Pca2₁ HfO2 with 6.25% Ca on cation sites, compensated by vacancies on 3.12% of O sites (film orientation (001), biaxial strain +2%, alloy model: one Hf30Ca2O62 SQS, domain state: single, tensor axes: 1 = long axis, 3 = P direction from the fluorite reference) was studied in LDA (remark: not checked against measurements), where its piezoelectric modulus e33 equals -1.76 C/m², its piezoelectric modulus e31 equals -1.84 C/m², its piezoelectric modulus e32 equals -1.55 C/m², its piezoelectric modulus e15 equals -0.39 C/m² and its piezoelectric modulus e24 equals 0.44 C/m².